Computed values

Boltzmann equation in r2SCAN gives cubic ZnIn₂S₄ (temperature: 300) a mean κ_lat at T = 300 K obtained by solving the phonon Boltzmann equation with r2SCAN force constants of 6.42 W/m·K, a smallest principal value of the lattice thermal conductivity tensor at 300 K from the Boltzmann transport equation with r²SCAN of 6.42 W/m·K, an anisotropy factor κ_lat(max)/κ_lat(min) at T = 300 K from the BTE with the r2SCAN meta-GGA of 1.00, an average relative linewidth ⟨Γ/ω⟩ at 300 K from the r2SCAN phonon Boltzmann equation of 2.64 % and a relative coherence contribution to the lattice thermal conductivity at 300 K (BTE, r2SCAN) of 5.56 %.

DFT (r2SCAN) predicts that wurtzite-derived Zn₂PN₃ has a r2SCAN-BTE phonon thermal conductivity at 300 K, maximised over all directions of 33.69 W/m·K.